First-principles data

Zn2STe (space group P3m1), (11-20) surface, 8.1 Å film by r2SCAN+D3(BJ) -> computed minimum direct band gap 2.481 eV
MoWN (space group R3m), (11-20) slab, film 7.2 angstroms in thickness by PBEsol -> work function φ 4.29 eV
ordered AlSb₀.₇₅As₀.₂₅ (space group P-43m), silicon dopant on an antimony site, 1-in-12 replacement by LDA (remark: doubtful: it includes the strain energy of another functional's geometry) -> substitution energy 1.10 eV
TiZrHfSe₆ (space group P3m1) by LDA -> near-Fermi-level density of states (DOS, window half-width ≈ 0.4 eV) 0.242 states/eV per atom
L12 Fe₃Ge, (111) slab, film 10.5 angstroms in thickness by PBE -> magnetic moment 1.67 μB per atom
NbTa₂C₃ (space group I4/mmm), nitrogen dopant on a carbon site (next to 4 Nb and 2 Ta), 1-in-15 replacement by PBEsol -> near-Fermi-level density of states (DOS, window half-width ≈ 0.4 eV) 0.327 states/eV per atom
GaAlInSc₂N₅ (space group C2/m) by PBE (remark: doubtful: it includes the strain energy of another functional's geometry) -> formation enthalpy -0.88 eV/atom
CsICl2 (space group R-3m), (11-20) surface, 6.0 Å film by LDA -> E_vac − E_CBM 4.02 eV
Nb2O5 (space group Pmmn), (010) surface, 6.4 Å film by CHGNet 0.3.0 (machine-learned potential) -> surface energy per unit area 0.45 J/m²
AlN, (10-10) slab, film 13.6 angstroms in thickness by r²SCAN (remark: doubtful: it includes the strain energy of another functional's geometry) -> surface energy per unit area 2.36 J/m²
Cd₃S₂Se (space group P3m1), (11-20) slab, film 8.5 angstroms in thickness by HSE06 -> computed minimum direct band gap 2.493 eV
rock-salt YN (space group Fm-3m), neutral hydrogen interstitial, supercell of 32 atoms, under nitrogen-rich conditions by MACE-MPA-0 (machine-learned potential) -> formation energy E_f 0.28 eV
Bi₄PO₄Cl (space group C2/m) by PBEsol -> isotropic shear modulus μ (Hill approximation) 37.68 GPa, isotropic Young's modulus in the Voigt–Reuss–Hill (VRH) scheme 94.11 GPa
alpha-MgH₂ (space group P4₂/mnm), (001) slab, film 18.0 angstroms in thickness by r2SCAN+D4 -> VBM depth below vacuum 5.68 eV
Al₂In₂HgCdO₈ (space group Pm) by MACE-MPA-0 (machine-learned potential) -> bulk modulus B_0 140 GPa
Ru₈Ge₂BP (space group I4mm) by optB86b-vdW -> formation enthalpy 0.07 eV/atom